PdCu4Sn [F-43m] by HSE (remark: without LO-TO splitting) → maximum zone-center phonon frequency (no LO-TO splitting) 316 cm⁻¹